DFT results

r2SCAN gives the (110) facet of Th-Tl compound Th2Tl (I4/mcm, No. 140) (outermost layer a half-occupied layer of Th, subsurface 2 Tl) a work function φ of 3.73 eV. r2SCAN+rVV10 predicts that SiS2 (P21/c) has an energy cost of exfoliation per unit area (ΔE_exf) of 10.5 meV Å⁻², an E_exf per atom of 44 meV/atom, an ionisation energy of the monolayer of 6.72 eV, a monolayer electron affinity of 3.13 eV and a layer thickness z_max − z_min from atomic coordinates of 3.71 Å. r2SCAN gives V_Cu× in BaCu2Sb2 (barium copper antimonide) (I4/mmm, No. 139) (site 8g at 0 0.5 0.08, Cu-rich) a total moment difference (final − initial) of 0.0 μB. r2SCAN+U on a learned potential's paths predicts that diffusion of interstitial O in Mg7NiO8 (magnesium nickel oxide) (P4/mmm, No. 123) (path: the easiest that leads in all three directions) has an energy barrier for 3D migration of 1.62 eV. r2SCAN with HSE06 band edges predicts that interstitial H in Ag3AsS4 (Pmn21) has an E_ZPL (electron capture, initial charge 0) of 0.89 eV and a lattice relaxation energy for electron capture by the 0 charge state of 1.25 eV. r2SCAN on a learned potential's paths gives B diffusion via vacancies in BaCo2B2 (barium cobalt boride) (I4/mmm, No. 139) (path: the easiest) an activation energy for migration of 3.57 eV. r2SCAN+rVV10 predicts that the (10-1) surface of KSb2Se4 (P-1) (ending in K over Se) has a scalar surface stress ½ Tr f (positive if tensile) of 0.2 N/m. r2SCAN+rVV10 gives V_Te× in Ba6Te5 (barium telluride) (C2/m, No. 12) (site 4h at 0 0.17 0.5, Te-rich) an E_f of 4.39 eV. r2SCAN with HSE06 band edges gives C on P's site in Ca5P8 (C2/m) (site 4i at 0.45 0 0.34, in the growth that favours it most) (remark: further charges may be stable) a defect formation energy of the +1 charge state for EF at the valence band edge of 2.22 eV, a defect formation energy of the 0 charge state for EF at the valence band edge of 3.01 eV and a defect formation energy of the -1 charge state for EF at the valence band edge of 3.77 eV. r2SCAN with HSE06 band edges gives Si on N's site in MgCN2 (P63/mmc) (in the growth that favours it most) (remark: further charges may be stable) an E_form (EF at midgap) of 7.72 eV. HSE06 gives the (010) facet of C32H28CaO14PbS4 (C2/m, No. 12) (outermost layer 2 H, subsurface C2S, from the bulk band edges) an electron affinity of 2.25 eV. r2SCAN gives the (010) facet of brookite titanium(IV) oxide (outermost layer O, subsurface Ti, from the bulk band edges) an electron affinity of 5.40 eV. Experiment gives TiO2 (phase not stated) an electron affinity of 3.9 eV. r2SCAN+rVV10 gives a random alloy of AgIn0.75Al0.25Te2 (I-42d) a V/N of 32.6 Å³ per atom. r2SCAN gives the (010) facet of Ca2YIrO6 (calcium yttrium iridium oxide) (P2_1/c, No. 14) (outermost layer O, subsurface O) an outward relaxation of surface O atoms relative to the slab center of -0.25 Å. r2SCAN predicts that BiNiSe (bismuth nickel selenide) (P2_13, No. 198) has a computed band gap Eg of 0.00 eV. r2SCAN predicts that the Cl_O–Cl_O center in beta-gallium sesquioxide (C2/m, No. 12) has an Eb (Cl_O• + Cl_O• ⇌ (Cl_O-Cl_O)••, > 0 is attractive) of -0.33 eV.